Computed values

At the r²SCAN+rVV10 level, a NbPd<sub>3</sub>(001) (I4/mmm)/CaMg<sub>2</sub>Sb<sub>2</sub>(0001) (P-3m1) junction shows a minimum distance across the interface d<sub>min</sub> of 2.45 Å and a dipole-induced potential shift at the interface of 1.70 eV.
According to r²SCAN+rVV10, a TiN(100) (Fm-3m)/NiSi(111) (Pnma) junction has a W<sub>sep</sub> of 2.31 J m⁻², a minimum distance across the interface d<sub>min</sub> of 1.93 Å and a Φ(TiN) − Φ(NiSi) of -1.71 eV.